DFT results

amorphous InGaZnO4 of low density (5.24 g/cm³), O atom (bonded to 1 In, 1 Ga and 1 Zn; 3.24 Å from the defect) at interstitial H (charge -1; as a hydroxyl; nearest metals Ga at 2.5 Å, In at 2.8 Å, Zn at 3.1 Å, Ga at 3.2 Å and Zn at 5.4 Å); LAK on r²SCAN geometries (remark: such values missed their lab check; a learned potential made the glass; it may ionize in a larger cell; metals trap two of the electrons, and in HSE06 such forms are almost never as stable as charge +1; includes a lasting rearrangement of the glass; the sign means little, as η is near 1); ¹⁷O quadrupolar coupling constant C_Q -4.00 MHz
clean Ru(0001), reaction [C2H3O2]* + Hf(NMe2)4 → NMe2* + [C2H3O2]Hf(NMe2)3* (Hf(NMe2)4 = tetrakis(dimethylamido)hafnium) at a full inhibitor layer of acetic acid (bound by AcOH → C2H3O2* + ½ H2; 7.6 per nm²), less one molecule per cell,, simulation cell cross-section 1.57 nm²; rev-vdW-DF2//r²SCAN+rVV10 (remark: not checked against measurements; a product has no bond to the surface, and might desorb); ΔEr for forming the adsorbed products from the non-interacting reactants -0.52 eV